First-principles data

At the PBE+D3(BJ) level, a two-dimensional structure of 1T-TaSe2 (space group P-3m1) (number of layers: 1) shows an enthalpy of formation of -0.67 eV atom⁻¹. At the SevenNet-l3i5+D3(BJ) (machine-learned potential) level, tetragonal LaY3O4I4 (space group I4mm) shows an enthalpy of formation of -2.93 eV atom⁻¹. At the PET-OMat-S+D3(BJ) (machine-learned potential) level, rhombohedral Ga2TeS (space group R3m) shows an enthalpy of formation of -0.45 eV atom⁻¹. According to DFT-LDA, orthorhombic Ta2O5 (space group Cmmm) has an enthalpy of formation of -3.16 eV atom⁻¹. Experimentally, Ta2O5 (phase not stated) has a formation enthalpy of -2040 kJ/mol, or -3.02 eV/atom (298 K). At the DFT (PBE) level, Hg4ZnSe5 (space group R3m) (remark: doubtful: it includes the strain energy of another functional's geometry) shows an enthalpy of formation of -0.27 eV atom⁻¹. At the PBE+D3(BJ) level, a two-dimensional structure of orthorhombic Mn2FeO6 (space group Cmce) (number of layers: 1) (remark: not the ground state) shows an enthalpy of formation of -1.43 eV atom⁻¹. At the AM05 level, monoclinic CuAg2TeS3Cl (space group Cm) shows an enthalpy of formation of -0.12 eV atom⁻¹. At the PBE+D3(BJ) level, hexagonal Cu3Sn (space group P6_3/mmc) (remark: doubtful: it includes the strain energy of another functional's geometry) shows an enthalpy of formation of -0.02 eV atom⁻¹. Experimentally, Cu3Sn (phase not stated) has a formation enthalpy of -8 kcal/mol (298 K).